Within PBE+D3(BJ), a neutral Sb-on-S antisite defect (Sb_S) in Sb2SSeTe [R3m, #160] (35-atom cell) is found to have an average outward displacement of the defect's nearest neighbors of 0.025 angstrom and a max. displacement of host atoms of 0.117 angstrom. Within MACE-MPA-0 (machine-learned potential), BaCdPF [P4/nmm, #129] is found to have a V/N of 23.3 Å³ per atom. Cs3RbPt2Cl12 [P-4m2, #115] was studied in PBE (remark: doubtful), where its harmonic average of the effective mass of holes over crystal directions equals 3.636 m_e. A 2D sheet of PbSn3O4 [P4mm, #99] (3 layers) was studied in PBE+D3(BJ), where its calculated energy band gap equals 0.50 eV.